Simulation summary

compound & space group & theory & result \\
\hline
C9H20N2O4 & P21 & r²SCAN+rVV10 & electron effective mass along c 1.8 m_e; m$_e$* along b 4.4 m_e; electron effective mass perpendicular to the bc plane 36 m_e \\
Mg$_3$Sb$_2$ & C2/m & r²SCAN+rVV10 & electron effective mass along c 0.22 m_e; m$_e$* along b 0.31 m_e; electron effective mass perpendicular to the bc plane 0.35 m_e \\
LiNO2·H2O & P21/c & r²SCAN+rVV10 & electron effective mass m$_e$* at 4° from a 3.5 m_e; m$_e$* along b 25 m_e; effective electron mass at 4° to the ab-plane normal 34 m_e \\
Pd$_2$BaSe$_4$ & P2$_1$/m & r²SCAN+rVV10 & effective electron mass at 16° to the a* axis 0.40 m_e; effective electron mass at 16° to the c direction 1.0 m_e; m$_e$* along b 1.1 m_e \\